Relaxed structures from a DFT study of Ti on Ga's site at the As core of the 90° Shockley partial in GaAs (F-43m)

They can include metastable forms and reference structures, such as a clean host or a free molecule. Learned potentials proposed many of the starting structures, and made any amorphous part.

The defect in the dipole's cell (As288Ga287Ti, charge -1), relaxed in r2SCAN:
576
Lattice="19.6274 -19.6999 0.0151 21.968 19.6999 -0.0305 0 0 16.0337" pbc="T T T"
As 22.619 -13.537 0.006
As 10.975 -10.264 0.012
As 17.966 -10.255 0.006
As 24.878 -10.232 0.003
Ga 20.288 -9.435 0.006
As 20.331 -6.977 0.009
As 27.206 -6.986 0.01
Ga 29.509 -6.205 0.027
Ga 8.597 -6.114 0.012
Ga 15.706 -6.145 0
Ga 22.649 -6.147 0.007
As 29.571 -3.758 0.048
As 8.505 -3.658 0.013
As 15.837 -3.688 -0.002
As 22.778 -3.692 0.01
Ga 3.809 -2.863 0.006
Ga 18.2 -2.873 0.005
Ga 25.098 -2.851 -0.001
As 18.541 -0.43 0.006
As 25.427 -0.407 -0.007
Ga 1.103 0.416 0.013
Ga 20.864 0.418 -0.006
As 28.12 2.846 0.009
As 35.41 2.801 -0.015
As 21.141 2.868 0.004
As 14.358 2.996 -0.007
Ga 16.642 3.742 0.003
Ga 23.472 3.705 0.005
As 30.586 6.085 0.014
As 16.712 6.176 0.004
As 23.581 6.162 0.001
Ga 32.923 6.94 -0.013
Ga 19.004 6.987 -0.002
Ga 25.909 6.983 0.006
As 19.024 9.433 -0.005
As 25.945 9.443 -0.004
Ga 14.43 10.198 0.015
Ga 21.32 10.264 -0.011
Ga 28.272 10.264 0.001
As 14.406 12.633 0.045
As 21.281 12.718 -0.021
As 28.247 12.728 -0.014
Ga 16.685 13.464 -0.023
Ga 23.582 13.545 -0.021
As 3.445 -0.413 0.073
Ga 7.905 0.399 0.057
Ga 30.519 3.587 0.053
Ga 31.864 -3.009 0.179
Ga 13.89 0.613 0.273
As 32.367 -0.612 0.663
Ga 11.644 0.607 1.305
As 34.684 -0.62 1.748
Ga 12.181 -6.052 1.94
As 12.245 -3.569 1.851
Ga 39.262 0.425 1.943
As 10.966 2.929 1.896
Ga 8.7 7.012 1.946
As 16.966 -16.821 1.993
Ga 19.271 -15.988 2.005
As 19.162 -13.535 2.007
As 26.041 -13.505 1.989
Ga 14.459 -12.752 2.008
Ga 21.469 -12.716 2.008
As 14.463 -10.267 2.004
As 21.438 -10.261 2.008
As 28.305 -10.257 1.991
Ga 30.616 -9.512 2.003
Ga 9.816 -9.392 2.02
Ga 16.799 -9.437 2.012
Ga 23.74 -9.431 2.011
As 30.611 -7.088 2.012
As 16.843 -6.968 2.02
As 23.772 -6.98 2.012
As 9.83 -6.898 2.01
Ga 19.182 -6.155 2.015
Ga 26.076 -6.167 2.01
As 5.025 -3.666 2.019
As 19.313 -3.696 2.024
As 26.166 -3.713 2.011
Ga 35.113 -3.024 1.987
Ga 21.652 -2.859 2.012
Ga 28.467 -2.916 2.03
Ga 14.69 -2.812 1.982
As 28.721 -0.46 1.987
As 21.946 -0.409 2.018
Ga 17.506 0.402 2.038
Ga 24.286 0.434 1.986
As 4.231 2.873 1.996
As 17.717 2.859 2.007
As 24.618 2.88 2.012
Ga 34.123 3.557 1.985
Ga 20.019 3.693 2.011
Ga 26.987 3.686 2.024
Ga 6.486 3.754 1.96
Ga 13.21 3.816 1.971
As 20.128 6.149 2.003
As 34.088 6.064 1.983
As 13.268 6.235 2.001
As 27.075 6.153 2.012
Ga 29.428 6.939 2.027
Ga 15.575 6.974 2.007
Ga 22.435 6.986 2.005
As 15.584 9.408 2.013
As 22.472 9.445 1.996
As 29.461 9.43 2.003
Ga 17.872 10.234 2
Ga 24.785 10.277 1.997
As 17.835 12.681 1.99
As 24.761 12.737 1.988
Ga 20.117 13.522 1.984
Ga 27.079 13.574 1.992
As 20.008 15.974 1.966
Ga 22.284 16.817 1.968
As 21.952 19.273 1.971
Ga 32.898 -6.309 2.09
Ga 7.346 -2.789 2.06
As 15.213 -0.402 2.064
Ga 4.643 0.425 2.062
As 31.674 2.749 2.099
As 32.87 -3.883 2.19
As 7.028 -0.336 2.201
Ga 30.989 0.355 2.414
As 11.758 -0.361 3.638
Ga 35.72 0.408 3.832
Ga 11.196 -2.75 3.913
As 38.096 -0.432 3.897
Ga 9.853 3.8 3.925
As 9.842 6.232 3.943
As 20.428 -16.824 4.01
Ga 22.721 -15.996 4.017
As 15.671 -13.546 4.006
As 22.612 -13.545 4.013
Ga 17.993 -12.721 4.01
Ga 24.904 -12.722 4.008
As 10.98 -10.262 4.018
As 17.97 -10.261 4.012
As 24.863 -10.276 4.011
Ga 27.159 -9.478 4.001
Ga 13.304 -9.389 4
Ga 20.289 -9.442 4.013
As 20.331 -6.985 4.015
As 27.159 -7.046 4.012
As 13.326 -6.899 3.981
Ga 29.469 -6.335 4.013
Ga 22.644 -6.153 4.015
Ga 15.685 -6.112 4.022
Ga 8.675 -5.999 4.021
As 29.458 -3.922 4.007
As 36.246 -3.776 4.003
As 22.764 -3.698 4.017
As 15.784 -3.646 4.035
As 8.701 -3.49 4.028
Ga 3.784 -2.874 4.011
Ga 18.168 -2.854 4.027
Ga 25.077 -2.872 4.014
As 3.436 -0.42 4.013
As 25.337 -0.418 4.013
Ga 1.115 0.421 3.987
Ga 27.642 0.399 3.964
As 28.136 2.831 4.04
As 14.283 2.866 3.961
As 21.147 2.871 4.018
As 35.408 2.85 3.967
As 7.568 2.998 3.99
Ga 16.581 3.67 4.005
Ga 23.475 3.71 4.014
Ga 37.741 3.694 3.962
As 16.684 6.122 4.006
As 23.59 6.171 4.009
Ga 32.934 6.943 3.995
Ga 12.135 7.011 4.005
Ga 18.981 6.953 4.006
Ga 25.918 7.001 4.009
As 12.13 9.437 4.01
As 19.013 9.406 3.999
As 25.966 9.469 4
Ga 14.442 10.18 4.024
Ga 21.309 10.248 4
Ga 28.299 10.307 3.998
As 14.432 12.606 4.049
As 21.274 12.704 3.989
As 28.306 12.791 3.99
Ga 16.694 13.475 4.001
Ga 23.572 13.535 3.988
As 23.457 15.989 3.976
Ga 18.857 16.816 3.962
As 18.515 -0.411 4.092
Ga 14.059 0.392 4.054
Ga 20.857 0.419 4.051
Ga 30.561 3.604 4.1
As 30.59 6.096 4.054
Ga 31.677 -3.062 4.187
Ga 8.066 0.609 4.289
As 31.15 -0.66 4.717
Ga 10.305 0.598 5.328
As 28.879 -0.615 5.811
As 34.826 -0.478 5.876
Ga 39.245 0.418 5.923
As 10.935 2.922 5.907
As 16.949 -16.826 6.005
Ga 19.261 -15.999 6.014
As 19.155 -13.542 6.018
As 26.038 -13.504 6.027
Ga 14.505 -12.704 6.011
Ga 21.464 -12.724 6.02
As 21.431 -10.267 6.02
As 28.307 -10.26 6.006
As 14.485 -10.235 6.002
Ga 30.611 -9.486 6.031
Ga 9.818 -9.39 6.022
Ga 16.817 -9.425 6.015
Ga 23.733 -9.441 6.014
As 30.607 -7.058 6.038
As 16.859 -6.965 6.013
As 23.761 -6.992 6.021
As 9.83 -6.898 6.024
Ga 19.194 -6.153 6.02
Ga 26.066 -6.198 6.019
Ga 12.179 -6.051 6.006
As 26.137 -3.751 6.024
As 4.997 -3.694 6.009
As 19.326 -3.698 6.02
As 12.234 -3.564 6.007
Ga 28.437 -3.02 5.995
Ga 21.663 -2.864 6.027
Ga 35.089 -2.945 5.982
Ga 7.305 -2.808 6.011
As 21.988 -0.417 6.041
Ga 24.304 0.44 6.033
As 4.224 2.878 6.012
As 17.694 2.858 6.02
As 24.615 2.886 6.023
Ga 13.227 3.709 5.974
Ga 20.011 3.683 6.019
Ga 26.971 3.703 6.013
Ga 34.232 3.684 6.013
Ga 6.491 3.756 6.019
As 20.121 6.143 6.014
As 13.253 6.158 5.995
As 27.072 6.166 6.016
As 34.152 6.15 5.997
Ga 15.557 6.937 6.01
Ga 8.704 7.001 5.965
Ga 22.431 6.977 6.012
Ga 29.415 6.983 6.026
As 15.584 9.373 6.017
As 22.467 9.436 6.006
As 29.454 9.459 6.009
Ga 17.872 10.213 6.003
Ga 24.78 10.264 6.004
As 17.847 12.658 5.992
As 24.749 12.722 5.994
Ga 20.12 13.527 5.99
Ga 27.065 13.552 5.988
As 20.015 15.984 5.971
Ga 22.291 16.827 5.979
As 21.972 19.286 5.962
Ga 32.908 -6.311 6.058
As 32.884 -3.881 6.105
Ga 14.649 -2.783 6.063
As 6.743 -0.399 6.094
Ga 4.46 0.414 6.054
Ga 17.333 0.413 6.092
As 31.908 2.818 6.104
As 14.937 -0.334 6.208
Ga 32.591 0.432 6.326
As 10.195 -0.387 7.639
Ga 10.817 -2.774 7.913
Ga 35.915 0.373 7.884
Ga 9.867 3.77 7.928
As 20.419 -16.825 8.025
Ga 22.712 -15.997 8.026
As 15.674 -13.536 8.021
As 22.617 -13.539 8.025
Ga 17.996 -12.712 8.026
Ga 24.9 -12.678 8.019
As 17.971 -10.251 8.025
As 10.983 -10.249 8.03
As 24.877 -10.234 8.021
Ga 13.317 -9.414 8.011
Ga 20.291 -9.433 8.026
Ga 27.181 -9.433 8.01
As 20.333 -6.974 8.03
As 27.205 -6.987 8.024
As 13.361 -6.941 7.99
Ga 29.512 -6.204 8.039
Ga 8.597 -6.113 8.029
Ga 15.712 -6.139 8.021
Ga 22.652 -6.148 8.03
As 36.247 -3.8 7.965
As 8.504 -3.656 8.031
As 15.844 -3.683 8.02
As 22.782 -3.689 8.034
As 29.566 -3.75 8.032
Ga 3.806 -2.862 8.027
Ga 18.208 -2.869 8.033
Ga 25.106 -2.861 8.033
As 18.557 -0.426 8.038
As 25.516 -0.417 7.97
As 38.219 -0.441 7.961
Ga 1.089 0.415 8.042
Ga 20.888 0.416 8.041
Ga 27.899 0.426 7.965
As 35.434 2.816 8.002
As 7.623 2.88 8
As 21.144 2.868 8.027
As 28.184 2.867 7.99
As 14.356 2.996 8.012
Ga 16.639 3.744 8.023
Ga 23.474 3.704 8.028
Ga 37.743 3.702 7.996
As 30.597 6.123 8.017
As 9.835 6.205 7.965
As 16.71 6.177 8.022
As 23.581 6.161 8.021
Ga 12.133 6.981 7.997
Ga 19.001 6.988 8.017
Ga 25.91 6.979 8.022
Ga 32.94 6.96 8.003
As 12.129 9.412 8.01
As 19.023 9.435 8.015
As 25.945 9.441 8.012
Ga 14.44 10.166 8.017
Ga 21.318 10.266 8.008
Ga 28.269 10.271 8.014
As 14.429 12.591 8.029
As 21.279 12.721 8.001
As 28.245 12.734 8.002
Ga 16.696 13.457 7.987
Ga 23.58 13.548 7.999
As 23.47 16.003 7.99
Ga 18.86 16.797 7.976
As 3.436 -0.413 8.095
Ga 7.903 0.399 8.075
Ga 30.586 3.64 8.052
Ga 31.883 -3.052 8.153
Ga 13.887 0.614 8.292
As 32.452 -0.656 8.53
Ga 11.642 0.607 9.322
As 34.673 -0.626 9.747
As 12.245 -3.567 9.869
As 10.965 2.929 9.914
As 16.963 -16.823 10.026
Ga 19.27 -15.989 10.031
As 19.162 -13.535 10.028
As 26.041 -13.502 10.008
Ga 14.465 -12.748 10.026
Ga 21.47 -12.713 10.028
As 14.468 -10.263 10.022
As 21.443 -10.257 10.027
As 28.302 -10.253 10.011
Ga 30.607 -9.496 10.027
Ga 9.819 -9.387 10.038
Ga 16.804 -9.433 10.031
Ga 23.746 -9.423 10.029
As 30.602 -7.067 10.04
As 16.851 -6.963 10.039
As 23.785 -6.971 10.032
As 9.831 -6.894 10.028
Ga 26.091 -6.151 10.029
Ga 19.192 -6.149 10.038
Ga 12.182 -6.049 9.959
As 5.023 -3.666 10.038
As 19.332 -3.689 10.048
As 26.203 -3.696 10.038
Ga 35.125 -3.037 9.977
Ga 21.678 -2.853 10.045
Ga 28.517 -2.902 10.045
Ga 14.691 -2.81 10
As 22.034 -0.407 10.041
As 28.812 -0.446 10.04
Ga 24.42 0.42 10.031
Ga 39.234 0.42 10.003
As 4.231 2.874 10.015
As 17.717 2.864 10.027
As 24.644 2.875 10.022
Ga 34.14 3.562 10.004
Ga 20.019 3.697 10.031
Ga 27.01 3.667 10.029
Ga 6.485 3.756 9.978
Ga 13.208 3.817 9.989
As 27.088 6.141 10.018
As 34.099 6.069 10
As 13.267 6.235 10.02
As 20.127 6.152 10.022
Ga 8.698 7.015 9.966
Ga 15.574 6.976 10.027
Ga 22.434 6.988 10.023
Ga 29.428 6.963 10.028
As 15.582 9.408 10.034
As 22.471 9.446 10.015
As 29.46 9.447 10.014
Ga 17.868 10.239 10.018
Ga 24.785 10.276 10.014
As 17.829 12.686 10.013
As 24.759 12.736 10.006
Ga 20.112 13.526 10.005
Ga 27.078 13.573 10.012
As 19.999 15.978 9.993
Ga 22.276 16.819 9.993
As 21.934 19.274 10.006
Ga 32.918 -6.386 10.065
As 32.924 -3.987 10.108
Ga 7.345 -2.789 10.078
As 15.213 -0.4 10.082
Ga 4.64 0.425 10.081
Ga 17.505 0.406 10.058
As 31.69 2.805 10.091
As 7.026 -0.336 10.22
Ga 31.086 0.415 10.187
As 11.756 -0.362 11.653
Ga 11.195 -2.75 11.93
Ga 9.854 3.802 11.942
As 20.432 -16.821 12.032
Ga 22.725 -15.989 12.037
As 15.659 -13.56 12.027
As 22.619 -13.536 12.031
Ga 17.985 -12.726 12.03
Ga 24.911 -12.706 12.027
As 10.983 -10.262 12.036
As 17.971 -10.264 12.03
As 24.878 -10.255 12.03
Ga 13.304 -9.389 12.018
Ga 20.293 -9.438 12.032
Ga 27.175 -9.443 12.022
As 20.345 -6.979 12.035
As 27.191 -7 12.033
As 13.328 -6.899 11.998
Ga 29.492 -6.232 12.044
Ga 15.686 -6.111 12.039
Ga 22.664 -6.14 12.037
Ga 8.675 -5.999 12.039
As 36.222 -3.763 12.03
As 22.81 -3.684 12.042
As 8.701 -3.491 12.044
Ga 3.781 -2.874 12.03
Ga 18.173 -2.852 12.042
As 3.434 -0.42 12.032
As 38.026 -0.436 11.951
Ga 35.587 0.339 11.977
Ga 1.113 0.421 12.011
As 35.38 2.809 11.999
As 14.283 2.867 11.976
As 21.157 2.87 12.028
As 7.569 2.999 12.006
Ga 16.579 3.677 12.023
Ga 23.489 3.704 12.027
Ga 37.717 3.675 11.991
As 16.681 6.131 12.029
As 9.843 6.233 11.96
As 23.595 6.166 12.02
Ga 32.937 6.943 12.011
Ga 12.134 7.017 12.021
Ga 18.979 6.959 12.024
Ga 25.926 6.992 12.019
As 12.128 9.443 12.026
As 19.01 9.411 12.018
As 25.969 9.462 12.013
Ga 14.441 10.186 12.048
Ga 21.306 10.251 12.018
Ga 28.3 10.304 12.018
As 21.269 12.706 12.008
As 28.307 12.789 12.009
Ga 16.68 13.488 12.02
Ga 23.569 13.535 12.007
As 23.453 15.989 11.996
Ga 18.837 16.822 11.99
As 29.537 -3.793 12.055
As 15.787 -3.645 12.05
Ga 31.839 -3.101 12.082
Ga 25.137 -2.846 12.058
As 31.99 -0.688 12.117
As 18.532 -0.409 12.099
As 25.51 -0.404 12.071
Ga 14.055 0.393 12.068
Ga 20.883 0.417 12.052
As 28.15 2.852 12.063
Ga 30.525 3.661 12.084
As 30.587 6.132 12.051
As 14.421 12.61 12.074
Ga 27.896 0.389 12.162
Ga 8.068 0.61 12.305
Ga 10.307 0.599 13.344
Ga 39.228 0.409 13.944
As 10.937 2.923 13.923
As 16.944 -16.831 14.025
Ga 19.257 -15.997 14.032
As 19.157 -13.539 14.036
As 26.041 -13.5 14.043
Ga 14.476 -12.735 14.028
Ga 21.467 -12.715 14.036
As 14.472 -10.257 14.018
As 21.443 -10.255 14.037
As 28.308 -10.254 14.022
Ga 30.607 -9.474 14.042
Ga 9.817 -9.394 14.039
Ga 16.806 -9.437 14.031
Ga 23.748 -9.417 14.031
As 16.856 -6.974 14.028
As 23.795 -6.961 14.04
As 9.829 -6.902 14.04
Ga 19.192 -6.157 14.034
Ga 12.178 -6.053 14.022
Ga 26.107 -6.135 14.041
As 4.999 -3.697 14.025
As 19.329 -3.701 14.031
As 12.232 -3.566 14.022
Ga 21.668 -2.864 14.035
Ga 35.073 -2.923 14.025
Ga 7.306 -2.809 14.027
As 34.547 -0.503 14.014
As 21.999 -0.417 14.041
Ga 24.324 0.43 14.031
As 4.229 2.879 14.027
As 17.696 2.858 14.032
As 24.619 2.882 14.037
Ga 34.172 3.609 14.028
Ga 13.229 3.71 13.989
Ga 20.014 3.683 14.027
Ga 26.973 3.709 14.045
Ga 6.494 3.759 14.035
As 20.123 6.143 14.027
As 34.116 6.099 14.016
As 13.254 6.159 14.008
As 27.071 6.169 14.033
Ga 8.706 7.006 13.981
Ga 15.554 6.95 14.033
Ga 22.434 6.975 14.024
As 15.576 9.39 14.048
As 22.468 9.434 14.019
As 29.456 9.451 14.03
Ga 17.867 10.22 14.021
Ga 24.783 10.26 14.017
As 17.835 12.666 14.012
As 24.751 12.719 14.008
Ga 20.112 13.529 14.009
Ga 27.066 13.549 14.006
As 20.001 15.985 13.993
Ga 22.281 16.827 13.998
As 21.962 19.286 13.982
As 30.602 -7.044 14.054
Ga 32.898 -6.289 14.089
As 32.867 -3.866 14.142
As 26.249 -3.678 14.055
Ga 14.646 -2.784 14.076
Ga 28.565 -2.824 14.071
As 6.747 -0.4 14.109
As 29.191 -0.432 14.124
Ga 4.466 0.416 14.067
Ga 17.331 0.413 14.095
As 31.777 2.774 14.066
Ga 29.417 6.971 14.05
As 14.935 -0.334 14.218
Ti 31.941 0.259 14.268
As 10.197 -0.387 15.655
Ga 10.817 -2.774 15.929
Ga 27.791 0.391 15.948
Ga 35.853 0.351 15.884
Ga 9.869 3.771 15.943
As 20.423 -16.825 16.036
Ga 22.715 -15.995 16.04
As 15.664 -13.543 16.035
Ga 17.988 -12.716 16.04
Ga 24.901 -12.676 16.034
Ga 13.309 -9.425 16.026
Ga 27.181 -9.431 16.026
As 13.356 -6.949 16.004
As 36.227 -3.797 16.002
As 38.181 -0.442 15.968
As 7.625 2.881 16.015
Ga 37.721 3.696 16.005
As 9.837 6.206 15.979
Ga 12.136 6.981 16.009
As 12.13 9.412 16.017
As 23.473 16 16.001
Ga 18.843 16.799 15.999
